When Ba₅Ru₃O₁₂ [No. 62] is calculated with DFT-r2SCAN, the density is 6.18 g/cm³.
We ran r2SCAN+rVV10 on SiTe₂ (silicon ditelluride) [No. 72] and found that its density is 4.54 g/cm³. As measured, SiTe2 (phase not stated) has a density of 4.39 g/cm³.
When Ag₂CuAuO₄ [No. 71] is calculated with r2SCAN+rVV10 (remark: elastically unstable), the density is 8.04 g/cm³.
We ran DFT-r2SCAN on brannerite-type copper metavanadate [No. 12] (remark: elastically unstable) and found that its density is 4.38 g/cm³.
When Cu₃(SeO₃)₂F₂ [No. 12] is calculated with r2SCAN+rVV10 (remark: elastically unstable), the density is 4.75 g/cm³.
We ran DFT-r2SCAN on Ba₂Pd₃PtIn₄ [No. 115] and found that its density is 8.38 g/cm³.
When GaTaVO6 [P42nm] is calculated with r2SCAN+U, the density is 7.00 g/cm³.
We ran DFT-r2SCAN on CaCuF₄ [No. 30] and found that its density is 3.99 g/cm³.
When PdHg [P213] is calculated with DFT-r2SCAN (remark: elastically unstable), the density is 14.1 g/cm³. In the lab, PdHg (potarite, P4/mmm) shows a density of 14.88 g/cm³.
When W₂MoTe₂Se₄ [No. 156] is calculated with r2SCAN+rVV10, the density is 8.34 g/cm³.
We ran DFT-r2SCAN on ZnPt(CN)₄ (zinc tetracyanoplatinate) [No. 132] and found that its density is 3.14 g/cm³.
When Y5Ni3 [P63/mcm] is calculated with DFT-r2SCAN, the density is 5.70 g/cm³.
We ran DFT-r2SCAN on NiRhPdGa [No. 216] and found that its density is 10.6 g/cm³.
We ran DFT-r2SCAN on Ca₂NiRh₃Sb₄ [No. 115] and found that its density is 7.36 g/cm³.
When NiV2S5 [Cmcm] is calculated with r2SCAN+rVV10, the density is 3.80 g/cm³.
We ran DFT-r2SCAN on ScPd₂Zn₂ [No. 166] (remark: elastically unstable) and found that its density is 8.31 g/cm³.
We ran DFT-r2SCAN on LuAlO₃ (LuAP) [No. 140] and found that its density is 8.47 g/cm³. In the lab, LuAlO3 (perovskite, Pnma) shows a density of 8.34 g/cm³ (single crystal).
We ran r2SCAN+rVV10 on C2H3AgN3O4Re [P-1] and found that its density is 4.33 g/cm³.
When La₁₂Co₆Te [No. 204] is calculated with DFT-r2SCAN, the density is 6.61 g/cm³.
When AgPSe3F6 [C2/m] is calculated with r2SCAN+rVV10, the density is 4.58 g/cm³.
We ran DFT-r2SCAN on SrSnN₂ [No. 122] (remark: elastically unstable) and found that its density is 5.72 g/cm³.
We ran r2SCAN+U on Bi2MgCoO6 [P21/c] and found that its density is 8.74 g/cm³.
We ran DFT-r2SCAN on CoSc6Se5 [C2/m] and found that its density is 4.88 g/cm³.
When Ba₂SrPt [No. 65] is calculated with r2SCAN+rVV10 (remark: elastically unstable), the density is 4.77 g/cm³.